| Formula | Symmetry | Method | Result |
|---|---|---|---|
| Mn4FeNi3Ge4 | Imm2 | PBEsol | average distance from Ni to its 11 nearest neighbors 2.547 angstrom |
| NiPd3Ti4 | Cm | PBEsol | average distance from Ni to its 11 nearest neighbors 2.707 angstrom; average distance from Pd to its 11 nearest neighbors 2.720 angstrom |